DFT results

Ca3VCl8 (R-3m)
functional: r2SCAN+U+rVV10
calculated band gap E_g: 3.26 eV

YScCTe (P-3m1)
functional: r2SCAN meta-GGA
density of states at the Fermi energy including spin-orbit interaction: 0.14 per eV per atom

Rb2NiTiS4 (P-1)
functional: r2SCAN+rVV10
calculated minimum vertical gap between the valence and conduction bands: 1.15 eV

PdPt2Ga6 (P-3m1)
functional: r2SCAN meta-GGA
ΔE_f: -0.56 eV/atom